Calculations on Be substituting for Hf in monoclinic hafnium oxide in P21/c (net spin 0 μB at charge 0 and 1 μB at charge -1, in a metastable form at charge 0) with DFT (r2SCAN) (remark: it has rearranged away from the named sites; the same atoms are lower as another defect; one charge is never the lowest (negative U); from an extrapolated curve; such values missed their lab check) yield a lattice relaxation energy in charge state 0, starting from the relaxed structure of charge state -1 of 0.89 eV and a lattice relaxation energy in charge state -1, starting from the relaxed structure of charge state 0 of 4.05 eV.